First-principles data

ThFeC (P42/mmc) / r²SCAN / enthalpy of formation: -0.3 eV per atom